DFT results

rev-vdW-DF2 gives an ordered monolayer of the carboxylic acid C7H5F9O2 (R-COOH → RCOO* + H*, R = 1H,1H,2H,2H-perfluorohexyl, H* on a surface anion) on bare monoclinic ZrO2(-111) (remark: not checked against measurements; a small difference, which magnifies errors) a reaction energy per added molecule (on going from 2.25 to 3.38 per nm², negative if favourable) of -2.0 eV. optB88-vdW on rev-vdW-DF2 geometries gives an ordered monolayer of the amine C10H6F17N (R-NH2 → RNH2*, R = 1H,1H,2H,2H-perfluorodecyl) on bare WC(0001), ending in W (remark: not checked against measurements; a small difference, which magnifies errors) a reaction energy per added molecule (on going from 2.28 to 2.73 per nm², negative if favourable) of -2.4 eV and a reaction energy per added molecule (on going from 2.73 to 3.42 per nm², negative if favourable) of -2.7 eV.